Simulation summary

## Ba3Ge2B6O16 (P-1)
r2SCAN meta-GGA results
splitting of the top two valence bands: 0.00 eV

## CdZn2Se3 (Cc)
r2SCAN+rVV10 results
splitting of the top two valence bands: 0.00 eV

## CaMg5Se6 (C2/m)
r2SCAN meta-GGA results
splitting of the top two valence bands: 0.00 eV

## CdGa4Sb4Se (R3m)
r2SCAN+rVV10 results
splitting of the top two valence bands: 0.00 eV

## Rb2Pb2Te2S (C2/m)
r2SCAN+rVV10 results
splitting of the top two valence bands: 0.81 eV

## C14H18O6 (P-1)
r2SCAN+rVV10 results
splitting of the top two valence bands: 1.47 eV

## Li2Ag4P6O18·2H2O (P-1)
r2SCAN meta-GGA results
splitting of the top two valence bands: 0.14 eV

## Ag3CuSe2 (I4132)
r2SCAN meta-GGA results
splitting of the top two valence bands: 0.00 eV

## Ba3Mg2Cu2P4 (P-3m1)
r2SCAN meta-GGA results
splitting of the top two valence bands: 0.00 eV

## Rb6HCl5 (C2/m)
r2SCAN+rVV10 results
splitting of the top two valence bands: 1.90 eV

## Rb2CaGeBr6 (Fm-3m)
r2SCAN+rVV10 results
splitting of the top two valence bands: 0.78 eV

## GeAs2O4 (P21/c)
r2SCAN meta-GGA results
splitting of the top two valence bands: 0.00 eV

## C6H12Ga4O18P6 (P-1)
r2SCAN+rVV10 results
splitting of the top two valence bands: 0.01 eV

## TlBiBr4 (C2/c)
r2SCAN+rVV10 results
splitting of the top two valence bands: 0.10 eV

## BaCdAs2O7 (P-1)
r2SCAN meta-GGA results
splitting of the top two valence bands: 0.00 eV

## CsPbInF6 (Imma)
r2SCAN meta-GGA results
splitting of the top two valence bands: 0.62 eV

## RbErP2O7 (P21/c)
r2SCAN meta-GGA results
splitting of the top two valence bands: 0.00 eV

## AcNpO4(OH)2 (P-1)
r2SCAN meta-GGA results
splitting of the top two valence bands: 0.15 eV

## Sn3GeO5 (P21)
r2SCAN meta-GGA results
splitting of the top two valence bands: 0.66 eV

## LiYPtSn (F-43m)
r2SCAN meta-GGA results
splitting of the top two valence bands: 0.29 eV

## C26H18Cl6N2O2 (P-1)
r2SCAN+rVV10 results
splitting of the top two valence bands: 0.55 eV

## Li2ScAsSe4 (P2/m)
r2SCAN meta-GGA results
splitting of the top two valence bands: 0.98 eV

## KSrAsO4·8H2O (I41md)
r2SCAN meta-GGA results
splitting of the top two valence bands: 0.00 eV

## C13H9NO5 (P-1)
r2SCAN+rVV10 results
splitting of the top two valence bands: 0.01 eV